| Formula | Symmetry | Case | Method | Remark | Result |
|---|---|---|---|---|---|
| B2 lead sulfide | - | - | r²SCAN + spin-orbit coupling | The undoped crystal's own electrons and holes change the coefficient by 10 μV/K or more up to 10²¹ per cm³ at 300 K, up to 10²¹ at 600 K and up to 10²¹ at 900 K, and the second set's often at heavier doping and lower temperature too. Those values hang on the overlap, and on giving electrons and holes the same relaxation time. r2SCAN can close a real gap. HSE06 gives these bands no gap | undoped Seebeck coefficient at room temperature 45 μV/K; undoped Seebeck coefficient at 600 K 70 μV/K; undoped Seebeck coefficient at 900 K 81 μV/K |
| Mg2PSe | R3m | at 300 K | r²SCAN | - | phonon thermal conductivity along the a axis 2.7 W/m-K; κ_lat (b axis) 2.7 W/m-K; phonon thermal conductivity parallel to c 2.0 W/m-K |